According to B3LYP-D4/C-PCM, the first transition state in the aqueous cleavage of the Ga-N bond of GaF2(H2O)-NHGa(OH)2(H2O) (a cluster model of GaN) by H3PO4 (3 further explicit waters, etchant at 1 mol/L, a path on which the metal first binds the new group; at this point: Ga-O forms) has a Ga–N(leaving group) distance of 1.955 Å, an imaginary frequency (absolute value) of 38 cm⁻¹, an incipient Ga–O bond length of 2.684 Å and a ∠(incoming group···central atom–leaving group) of 81 °.